Computed values

optB88-vdW predicts that monoclinic InAlS2Se in Cc has an energy of mixing ΔE_mix (reference states: In2S2Se and Al2S2Se, both in space group I41md) of -5.417 meV atom⁻¹.